monoclinic K$_3$NbO(HF$_2$)F$_5$ (space group C2/c, #15) | r2SCAN | E$_f$ -3.00 eV per atom
La2MgAlSe5 (space group Cmc21) | r2SCAN+rVV10 | E$_f$ -1.77 eV per atom
orthorhombic Mg-Ag-Al compound Mg$_2$Ag$_2$Al (space group Immm, #71) | r2SCAN | E$_f$ -0.11 eV per atom
KAtBr2 (space group R-3m) | r2SCAN+rVV10 | E$_f$ -1.01 eV per atom